DFT results

Crystal, System, Theory, Remark, "I_IR per cell (in-plane, x + y) [km/mol]"
otherwise H-covered Si(110), "band of the Si-H stretch of SiH bonded to three Si (2 modes per cell) at the reacting site before the step SiH2Cl2(g) → SiH2Cl* + Cl* (at two bonded surface atoms (bare Ge and bare Ge)), 1.3 nm² cell", DFT-PBEsol, "not checked against measurements; rough, from few k-points", 150